First-principles data

| crystal | symmetry | theory | remark | highest phonon wavenumber at q = 0 (without LO–TO splitting) [cm-1] |
|---|---|---|---|---|
| PtPdSi2 | P21/m | PET-MAD-S 1.6 (machine-learned potential) | without LO-TO splitting | 381 |
| trigonal ScInN2 | No. 156 | r2SCAN+D3(BJ)-ATM | without LO-TO splitting | 576 |